Ni6Zn2C (space group No. 225), silver dopant on a zinc site (Ag_Zn), 1 in 8; PBEsol (remark: doubtful); density of states within about 0.4 eV of the Fermi level 0.649 states/eV per atom